First-principles data

We ran r2SCAN+D3(BJ) on Br6 Ca1 Th1 in C2/m, #12 and found that its reciprocal of the direction-averaged inverse hole effective mass is 1.870 m_0 and its highest Gamma-point phonon wavenumber of the calculated cell is 223.0 cm^-1.